bare monoclinic HfO2(-111), O atom (bonded to H and O, and to Hf of the surface; donating an H bond to O) of intact adsorbed H2O2, coverage 0.76 per nm² by r²SCAN ΔSCF on r²SCAN+rVV10 geometries (remark: its lab check passed, but had no case like this; at best metastable, as a reacted form is lower) -> O 1s core-level shift excluding final-state screening, relative to the same line of the substrate 1.83 eV
hydroxylated rutile SnO2(110) with 4.7 terminal and 4.7 bridging OH per nm², C atom (in C2F3O2; bonded to 3 F and C) of the adsorbed product of the step OH* + CF3COOH → O2CCF3* + H2O, adsorption density 0.78 nm⁻² by PBEsol ΔSCF on r²SCAN+rVV10 geometries (remark: its lab check passed, but had no case like this; the product may have lower forms) -> EB(C 1s) (adsorbate-free surface E_vac = 0, calibrated to one experimental line) 296.94 eV
4H-carborundum [P6_3mc, hexagonal], N_i–Ti_Si pair, 4H structure, net charge 0, Cs-symmetric geometry by RPBE at r²SCAN's lattice -> d(N–C) at the defect 1.352 angstrom
gas-phase dissociative ionization e⁻ + Ti(OMe)4(OMe2) → Ti(OMe)3(OMe2)⁺ + OCH3 + 2 e⁻ by B2GP-PLYP-D3(BJ)//ωB97X-D3(BJ) (remark: not checked against measurements) -> thermodynamic threshold (T = 0 K) 8.75 eV
monoclinic gallium sesquioxide, Li_i–Zn_Ga pair, charge +2, spin 1, on the Ga site with 4 O at a mean 1.84 Å, about Cs symmetry, nucleus: Ga with 4 O at 1.83 to 1.86 Å, 3.25 Å from the atom with the most spin by PBEsol on HSE06 geometries -> ⁶⁹Ga quadrupole coupling constant -17.9 MHz, site spin magnetisation (Voronoi-cell integration) -0.003 electrons
SiH3 adsorbed on Si-terminated NiSi2(111) precovered with 15.6 Ni per nm², supercell area of 1.15 nm² by rev-vdW-DF2 (remark: this method missed its lab check on clean surfaces) -> formation energy with SiH4(g) and H2(g) as reference states -1.77 eV, change in adsorption energy relative to the clean surface (positive = weaker binding) -1.12 eV
wurtzite gallium mononitride, Mn_Ga–In_Ga pair, charge -1, spin 5/2, about Cs symmetry, nucleus: Ga with 4 N at 1.90 to 1.96 Å, 3.18 Å from the atom with the most spin, mean of 2 alike by PBEsol on HSE06 geometries (remark: the isotropic part lacks core polarization) -> ⁶⁹Ga isotropic hyperfine coupling 11.8 MHz, ⁶⁹Ga anisotropic hyperfine parameter b (A∥ = a + 2b) 0.55 MHz
zinc-blende gallium monoarsenide [F-43m, cubic], Zn_Ga–Ga_As pair, charge 0, spin 1/2, about Cs symmetry, nucleus: As with 4 Ga at 2.45 to 2.46 Å, 8.03 Å from the atom with the most spin, mean of 2 alike by DD-PBE0 on HSE06 geometries (remark: probably depends on the cell's size; the isotropic part lacks core polarization) -> A_iso(⁷⁵As) 5.66 MHz, b(⁷⁵As) (anisotropic hf term, A∥ = a + 2b) 8.89 MHz
SiH3Cl* dissociation into SiH2Cl* and H* on Si-terminated TaSi2(10-12) with 6.5 preadsorbed I atoms per nm², supercell area of 1.53 nm² by optB88-vdW//rev-vdW-DF2 (remark: the same calculation in rev-vdW-DF2 missed its lab check on clean surfaces' barriers; the barrier may be far too high, as the path may not begin at the reactant's lowest pose; the surface itself rearranges; the layer rearranges into a higher form than its reference, and a lower one may exist; the search may have missed a lower arrangement of the layer; getting through the layer probably has a higher barrier; it binds differently on the clean surface) -> ΔΔE_TS (covered − clean, each vs. gas phase) 1.68 eV
amorphous sp²-BN, reaction B-N + HBr → B-Br + H-N of one molecule with one B-N bond, attack on B bonded to 3 N, cleaving one typical 1.46 Å bond to N that links 3 B, at 121° and 129° to that bond by PBE0-D3(BJ) on r²SCAN+rVV10 geometries (remark: the glass is a bond-switching model; the molecule splits at another bond first; the attacked bond doesn't fully break) -> calculated zone-center band gap of the reacted supercell 4.14 eV
HCOOH(a) → HCO(a) + OH(a) on Mo(110) precovered with 4.5 × 10¹⁴ N(CH3)2/cm², supercell area of 1.12 nm² by optB88-vdW//rev-vdW-DF2 (remark: not checked against measurements; the layer rearranges into a higher form than its reference, and a lower one may exist) -> reaction energy at infinite separation of the adsorbed species -1.28 eV
Nd-doped, O-deficient tetragonal HfO2 (P42/nmc) with Nd on 6.25% of cation sites and compensating vacancies on 1.56% of O sites, in-plane cell vectors of the polar phase's (001) plane scaled by 0% biaxial strain, own orientation of lowest energy, one special quasi-random Hf30Nd2O63 cell by HSE06 on r²SCAN+rVV10 geometries (remark: the same calculation in r2SCAN+rVV10 missed its lab check; the tetragonal cell is distorted, and is tetragonal only on average) -> energy relative to the polar o-phase (Pca2_1) film 60.4 meV per formula unit
zircon-type ZrSiO4, P_Si–N_O pair, charge -1, spin 1/2, about C1 symmetry, nucleus: O with 1 Si at 1.61 Å and 2 Zr at 2.19 to 2.20 Å, 2.2 Å from the atom with the most spin by r²SCAN on HSE06 geometries (remark: this charge is never the stable one; in a test radical the isotropic part was over 25% off the all-electron value) -> isotropic ¹⁷O hyperfine constant A_iso 2.43 MHz, ¹⁷O anisotropic HFCC A_aniso (A∥ = A_iso + 2A_aniso) -0.92 MHz
Ni substituting for Al at the coincidence interface of RuAl(110) with Ti-terminated TiN(111), one solute atom per 1.64 nm², matched at 13:21 surface cells, rotated by 11.3°, TiN strained by 1.7% and -1.2% by r²SCAN (remark: not checked against measurements; an idealized interface, with no sites tried inside the TiN) -> solute binding energy at the most stable site relative to a substitutional site in bulk RuAl, negative if bound -0.37 eV
short-circuited Mo(110)/wurtzite Al0.67Sc0.33N(0001)/Mo(110) capacitor, 8 cation planes thick, ordered alloy with zigzag chains of the rarer cation, bcc Mo strained to fit the film, abrupt single-domain model, with Hf in place of all the outermost cations at its top interface, polarized toward the top interface, planes counted from the interface that the polarization points away from by r²SCAN+rVV10 (remark: not checked against measurements) -> mean cation Bader charge q_Bader in cation plane 1 2.18 e, mean cation Bader charge q_Bader in cation plane 2 2.22 e, mean cation Bader charge q_Bader in cation plane 3 2.23 e, mean cation Bader charge q_Bader in cation plane 4 2.22 e, mean cation Bader charge q_Bader in cation plane 5 2.22 e, mean cation Bader charge q_Bader in cation plane 6 2.22 e
α-cristobalite SiO2(101) surface with 4.9 single silanol groups per nm², band of the Si-O stretch of OH bonded to Si (mixed with the motion of the slab's own bonds; the higher in wavenumber of 2 such; 2 modes per cell) at the reacting site before the step O-HfCl3* + HCOOH → O-HfCl2(O2CH)* + HCl (earlier: HfCl4 binds at O-H and loses Cl as HCl), 1.6 nm² surface cell by PBEsol (remark: not checked against measurements; rough, from few k-points) -> in-plane IR intensity per cell (x + y) 170 km/mol
N dangling bond (backed by two Si) near the interface of Si3N4 on the polar faces of Al0.25Ga0.75N, 4.8 Å into the amorphous Si3N4 from interface 2, the N face, (000-1), of Al0.25Ga0.75N against Si3N4, total charge 0, reaction: N-H + H′2 → N-H′ + HH′ by r²SCAN (remark: one path at one site in one model; more than one step, with one saddle converged; HSE06 and r2SCAN have different tops; not checked against measurements) -> activation energy of the forward reaction 1.67 eV, reverse energy barrier 1.67 eV
Hf-O bond of Hf(OH)3-OAl(OH)2(H2O) (model cluster of doped or mixed HfO2) cleaved in water by HCl, etchant conc. 1 M, its parts pre-associated, 3 added explicit waters, alternate to the lowest path located, metal takes up the entering group first by ωB97M-V/SMD//B3LYP-D4 (remark: this method missed its lab check; the metal has fewer neighbors than in many solids, so may react far more easily than its film; the metal may hold too few waters; ωB97M-V's barriers on metals are below measured ones; forms with a further bridge, which can be much lower, were left out) -> effective activation Gibbs energy at 25 °C (maximum rise above the lowest preceding minimum, reactants included) 56.5 kJ/mol
titanium aluminum nitride (TiAlN2) [I4_1/amd, tetragonal], migration of the rhodium interstitial, ordered alloy by RPBE on r²SCAN geometries (remark: not checked against measurements) -> migration energy along [100] 1.70 eV, migration barrier in all three dimensions 1.93 eV, transition-state solution energy of Rh, highest saddle, vs. elemental bulk Rh 9.35 eV
amorphous In-Ga oxide (In:Ga = 1:5), O atom (bonded to 3 In and 1 Ga; 3.05 Å from the defect) at interstitial H (charge +1; as a hydroxyl; nearest metals Ga at 2.4 Å, Ga at 2.6 Å, Ga at 2.7 Å, In at 2.8 Å and In at 2.9 Å) by HSE06 on r²SCAN geometries (remark: such values missed their lab check; a learned potential made the glass) -> ¹⁷O NMR quadrupolar coupling parameter C_Q 2.56 MHz
wolfram [Im-3m, cubic], ordered alloy with Zn on 1 of 16 W sites, neutral W15Zn supercell, space group Pm-3m, uniaxial tension along [100], transverse stresses relaxed by r²SCAN -> bond length d of the most stretched W–W pair at a tensile strain of 12.5% 3.611 angstrom, bond length d of the most stretched W–W pair at a tensile strain of 15% 3.681 angstrom, bond length d of the most stretched W–W pair at a tensile strain of 16.2% 3.713 angstrom, bond length d of the most stretched W–W pair at a tensile strain of 17.5% 3.725 angstrom
theta-aluminum(III) oxide [C2/m, monoclinic], N_O, charge +2, at a 3-fold site of O, C1 symmetry, local vibrational mode: the only one, mainly a stretch of O-N by r²SCAN -> KE(defect N)/KE(mode) 0.55, fractional contribution to the kinetic energy of the mode from one oxygen atom located 1.40 Å from the defect nitrogen 0.42
the reaction Al(acac)* → Al* + acac* on Rh(100), acac: acetylacetonate by RPBE//rev-vdW-DF2 (remark: this method puts whole depositions too far uphill) -> reaction energy at infinite separation of the adsorbed species 0.56 eV
prereaction complex for gas-phase formation of Ti(OH)2I2 and HI from Ti(OH)I3 and H2O by protonolysis, singlet state by r²SCAN-D4//ωB97X-D3(BJ) (remark: not checked against measurements; a structure keeps a stray imaginary mode) -> relative enthalpy at 298 K (vs. separated reactants) -37.9 kJ/mol
Aurivillius-phase strontium bismuth tantalum oxide [Cmc2_1, orthorhombic], La_Bi by HSE06 (remark: the carriers may be the host's own; a charge may not be stable; a further charge may be stable) -> maximum stable charge state 4 e
H-elimination step cyclo[CH(O)CHCH2CH2CHCH]* → cyclo[CH(O)CHCHCH2CHCH]* + H* on an Ir(100) slab by rev-vdW-DF2 (remark: this method missed its lab check) -> energy barrier for the surface reaction from the adsorbed initial state 0.38 eV
hafnium zirconate [Pc, monoclinic], Y_Hf–Mg_Hf pair, polar orthorhombic phase, Hf and Zr in alternate (001) planes, charge 0, spin 1/2, about C1 symmetry, nucleus: Y with 7 O at 2.14 to 3.00 Å, part of the defect, 4.48 Å from the atom with the most spin by PBEsol on HSE06 geometries (remark: a lower, rearranged state exists; the isotropic part lacks core polarization) -> ⁸⁹Y Fermi contact coupling a_iso 0.13 MHz, ⁸⁹Y dipolar hyperfine coupling constant T (A∥ = A_iso + 2T) -0.19 MHz
GaN:Zr (P63mc, [Zr] = 1.2×10²¹ cm⁻³, 2.78% of Ga sites), periodically repeated neutral dopants, lattice constants fixed at the undoped r2SCAN values, no SOC by HSE06 on r²SCAN geometries (remark: not checked against measurements) -> Fermi energy EF above the conduction-band minimum (CBM) 1.326 eV
Ta_4 on clean ZrN(100), most stable configuration found, no reaction with the surface by r²SCAN+rVV10 (remark: this method missed its lab check) -> binding energy per atom relative to isolated adatoms (positive = bound) 1.75 eV, dissociation energy for loss of one atom as an isolated adatom 3.30 eV, per-atom energy with the bulk metal as zero 1.74 eV, cluster binding energy per atom with respect to atoms in vacuum (> 0 if bound) 6.56 eV, binding energy relative to separate adsorbed clusters of 2 and 2 atoms (positive if bound) 2.94 eV
Ga-Zn-O in the amorphous phase (Ga:Zn at. ratio 1:5), O atom (bonded to 1 Ga and 3 Zn; to 3 Zn without the defect; 2.57 Å from the defect) at an O vacancy with one H 2.8 Å away (charge -1; as H on metal; the missing O was bonded to 1 Ga and 2 Zn; the metals nearest to the vacant site are Zn at 1.5 Å, Ga at 1.6 Å, Zn at 1.9 Å, Zn at 3.2 Å and Zn at 3.5 Å) by r²SCAN (remark: not checked against measurements; a learned potential made the glass; metals trap two of the electrons, and in HSE06 such forms are almost never as stable as charge +1; without the cell's charged background, about 0.2 eV higher per unit of positive charge; with the core hole its sign may differ) -> O 1s XPS binding energy shift (initial-state approximation) referenced to the mean of all O sites in the defect-free film 0.06 eV, initial-state O 1s core-level shift (CLS) from the same atom's binding energy in the pristine structure 0.25 eV
shorted FeCAP made of (001)-oriented Pca21 ZrO2 and W(110) electrodes, 8 cation planes thick, bcc W strained to fit the film, abrupt single-domain model, polarization counted from cubic fluorite, with 1 O added for each outermost cation at its top interface, at the bottom electrode by PBEsol on r²SCAN+rVV10 geometries (remark: the same calculation in r2SCAN+rVV10 missed its lab check; includes any change in the interface's bonding) -> change in electron Schottky barrier height on polarization reversal (P away from minus toward the electrode) -0.38 eV
the reaction SiCl4* → SiCl3* + Cl* on Si-terminated Mo3Si(110) precovered with 11.8 N per nm², 1.35 nm² cell by rev-vdW-DF2 (remark: this method missed its lab check on clean surfaces' barriers; the layer has a lower arrangement that the search missed; the surface itself rearranges; counts from the reactant's rearranged layer; may include a further rebuilding of the surface; the clean surface's value is doubtful) -> ΔΔE_TS (covered − clean, each vs. gas phase) 0.07 eV